DFT results

crystal  case  theory  remark  lg θeq for molecular adsorption at 250 °C, with no reactions considered
β-phase Si3N4 (0001) facet with areal densities [Cl] = 6.0 nm⁻² and [NH] = 6.0 nm⁻²  tetrakis(dimethylamido)hafnium adsorbed, 1.50 nm² cell, gas at 10 Pa  transition-state theory on ωB97M-V//r²SCAN+rVV10  not checked against measurements  -9.4
amorphous SiO2 with 4.1 OH per nm²  bis(cyclopentadienyl)nickel adsorbed on a full inhibitor layer of (dimethylamino)trimethylsilane (bound by SiMe3(NMe2) + H* → SiC3H9* + C2H7N; 2.8 per nm²), less one molecule per cell,, 1.45 nm² cell, gas at 10 Pa  transition-state theory on optB88-vdW//r²SCAN+rVV10  not checked against measurements; one patch of a glass that a learned potential made; the slab has a lower form; with estimated vibrations  -4.4
amorphous MoO3 with 4.1 OH per nm² (a model of molybdenum's native oxide)  Mo(C6H6)2 adsorbed, 1.46 nm² cell, gas at 10 Pa  transition-state theory on HSE06-D3(BJ)//r²SCAN+rVV10  not checked against measurements; a structure isn't fully relaxed; one patch of a glass that a learned potential made  0.0
bare cubic TaN(100), distorted  HfCl4 adsorbed on a full inhibitor layer of acetic acid (bound by AcOH → C2H3O2* + ½ H2; 5.2 per nm²), 1.54 nm² cell, gas at 10 Pa  transition-state theory on r²SCAN+rVV10  not checked against measurements; its electronic state is in doubt; the ideal slab's distortion is peculiar to this cell; with estimated vibrations  -10.0
bare Ru(0001) slab  RuO4 adsorbed on a full inhibitor layer of butyltrihydroxysilane (bound by Si(nBu)(OH)3 → SiC4H11O3* + ½ H2; 5.1 per nm²), less one molecule per cell,, 1.57 nm² cell, gas at 10 Pa  transition-state theory on rev-vdW-DF2//r²SCAN+rVV10  not checked against measurements; the adsorbed precursor is ionized, so this holds only at about one per cell; the reference layer relaxed to a lower form; with estimated vibrations  -2.5
bare W(110)  (cyclopentadienyl)tris(dimethylamido)hafnium adsorbed on a full inhibitor layer of octylphosphonic acid (bound by OctPO3H2 → PC8H18O3* + ½ H2; 5.4 per nm²), 1.48 nm² cell, gas at 10 Pa  transition-state theory on r²SCAN+rVV10  not checked against measurements; with estimated vibrations  -9.9
bare TiN(100)  (1,3-cyclohexadiene)(p-cymene)ruthenium adsorbed on a full inhibitor layer of acetic acid (bound by AcOH → C2H3O2* + ½ H2; 5.6 per nm²), 1.78 nm² cell, gas at 10 Pa  transition-state theory on optB88-vdW//r²SCAN+rVV10  not checked against measurements; with estimated vibrations  -7.9
bare Cu(111) slab  tricarbonyl(trimethylenemethane)ruthenium adsorbed on a full inhibitor layer of butanoic acid (bound by nPrCOOH → C4H7O2* + ½ H2; 6.1 per nm²), 1.48 nm² cell, gas at 10 Pa  transition-state theory on r²SCAN+rVV10  not checked against measurements; with estimated vibrations  -10.6
a-HfO2 (6.7 OH/nm²)  MoOCl4 adsorbed, 1.19 nm² cell, gas at 10 Pa  transition-state theory on rev-vdW-DF2//r²SCAN+rVV10  not checked against measurements; includes a rearrangement of the surface; one patch of a glass that a learned potential made  0.0
disordered RuO2 layer on Ru(0001), with 3.8 OH per nm² (a model of ruthenium's native oxide)  MoO2Br2 adsorbed, 1.57 nm² cell, gas at 10 Pa  transition-state theory on optB88-vdW//r²SCAN+rVV10  not checked against measurements; includes a change of the surface's moments; its electronic state is in doubt; one patch of a glass that a learned potential made; the adsorbed molecule has a nearly broken bond  0.0
bare Ir(111) slab  tricarbonyl(trimethylenemethane)ruthenium adsorbed on a full inhibitor layer of aniline (bound by aniline → aniline*; 1.3 per nm²), less one molecule per cell,, 1.59 nm² cell, gas at 10 Pa  transition-state theory on rev-vdW-DF2//r²SCAN+rVV10  not checked against measurements; with estimated vibrations  0.0
hydroxylated monoclinic ZrO2(-111), with 4.5 bridging OH per nm², carrying the product of Ru(acac)2(CO)2 → Ru(acac)(CO)2* + acac*  H2 adsorbed, 1.33 nm² cell, gas at 10 Pa  transition-state theory on HSE06-D3(BJ)//r²SCAN+rVV10  not checked against measurements; the precursor's own reaction is doubtful  -7.3
bare Mo(110)  AlCl3 adsorbed on a full inhibitor layer of aniline (bound by aniline → C6H6N* + ½ H2; 2.6 per nm²), 1.54 nm² cell, gas at 10 Pa  transition-state theory on r²SCAN+rVV10  not checked against measurements; with estimated vibrations  0.0
4H-SiC(0001) with each outermost Si atom capped by a single OH  methoxo(methyl)bis(methylcyclopentadienyl)hafnium adsorbed, 0.98 nm² cell, gas at 10 Pa  transition-state theory on HSE06-D3(BJ)//r²SCAN+rVV10  not checked against measurements; on the hexagonally stacked one of this polytype's two terraces  -7.3